compound & theory & remark & result \\
\hline
CH3C(CH2)2NH2 adsorbed on Mo/N-terminated β-Mo2N(001) & RPBE//rev-vdW-DF2 & the same calculation in rev-vdW-DF2 missed its lab check & E$_{form}$ (ref. CH$_{4}$(g), NH$_{3}$(g), H$_{2}$(g)) 3.58 eV \\
Ti(CH$_{3}$CH(CH$_{3}$)O)2* on Al-terminated Al$_{3}$Ti(110) & optB88-vdW//rev-vdW-DF2 & the same calculation in rev-vdW-DF2 missed its lab check & formation energy relative to Ti(s), CH$_{4}$(g), H$_{2}$O(g) and H$_{2}$(g) 0.23 eV \\